{"compound": "zinc-blende ZnSe", "space_group": "F-43m", "system": "C substituting for Se, 1 in 16", "method": "PBEsol", "remark": "doubtful: the moment doesn't fit the electron count, so bands are partly filled on this k-mesh", "net spin moment of the cell [μB]": 0.590, "largest spin moment on one atom [μB]": 0.132}
{"compound": "BaLa2FeS5 (barium lanthanum iron sulfide)", "space_group": "I4/mcm, No. 140", "system": "iron-site aluminum (Al_Fe), 1 of 4 replaced", "method": "r²SCAN", "net spin moment of the cell [μB]": 11, "largest spin moment on one atom [μB]": 3.253}
{"compound": "FeNbF6 (iron niobium fluoride)", "space_group": "Fm-3m, No. 225", "system": "niobium-site tantalum (Ta_Nb), 1 of 4 replaced", "method": "r²SCAN", "net spin moment of the cell [μB]": 12, "largest spin moment on one atom [μB]": 3.672}
{"compound": "chalcopyrite AgAlS2", "space_group": "I-42d", "system": "Mo substituting for Al, 1 in 10", "method": "HLE16", "net spin moment of the cell [μB]": 0.999, "largest spin moment on one atom [μB]": 0.966}
{"compound": "InGa2AlP4 (indium gallium aluminum phosphide)", "space_group": "Amm2, No. 38", "system": "neutral phosphorus-on-gallium antisite defect (P_Ga) (site 1 of 2), 32-atom host supercell", "method": "r²SCAN", "remark": "doubtful: the moment doesn't fit the electron count, so bands are partly filled on this k-mesh", "net spin moment of the cell [μB]": 0.663, "largest spin moment on one atom [μB]": 0.135}
{"compound": "layered LiRhO2", "system": "lithium-site magnesium (Mg_Li), 1 of 13 replaced", "method": "PBEsol", "remark": "doubtful: the moment doesn't fit the electron count, so bands are partly filled on this k-mesh", "net spin moment of the cell [μB]": 0.682, "largest spin moment on one atom [μB]": 0.045}
{"compound": "intermetallic Mn4FeNi15", "space_group": "P4/mmm, No. 123", "system": "nickel-site cobalt (Co_Ni) (site 4 of 6), dopant: Co, 3.33%", "method": "BEEF-vdW", "remark": "doubtful: differences from other cells or methods may come from unequal k-meshes, smearings or other settings", "net spin moment of the cell [μB]": 48.07}
{"compound": "Sc2IrCrO8 (scandium iridium chromium oxide)", "space_group": "Cmmm, No. 65", "system": "neutral chromium-on-scandium antisite defect (Cr_Sc), 24-atom host supercell", "method": "HSE06", "remark": "doubtful", "net spin moment of the cell [μB]": 3, "largest spin moment on one atom [μB]": 2.190}